Computed values

1. trigonal ordered Rb0.5Li0.5OsO3 in #162: DFT-r2SCAN heat of formation -1.4 eV per atom
2. cubic Ir3AgZn4 in #229: DFT-r2SCAN heat of formation -0.2 eV per atom
3. orthorhombic UNb2O7 in #63: DFT-r2SCAN heat of formation -3.1 eV per atom
4. Tl2Pb2Se3 in R-3m, no spin: r2SCAN+rVV10 heat of formation -0.6 eV per atom
5. tetragonal Ag5(AsO4)2 in #81: DFT-r2SCAN heat of formation -0.7 eV per atom
6. orthorhombic Lu5Os7Ge6 in #38: DFT-r2SCAN heat of formation -0.4 eV per atom
7. orthorhombic LaCu3S3 in #63: DFT-PBE heat of formation -0.9 eV per atom
8. monoclinic Sc2(CN2)3 in #12: DFT-PBE heat of formation -0.7 eV per atom